Compound  Space group  System  Theory  Remark  q_max (stable charge states) [e]
zinc-blende ZnS  F4̄3m  Crᵢ  r2SCAN with HSE06 band edges  a lower state may be missing; a further charge may be stable; a charge may not be stable  3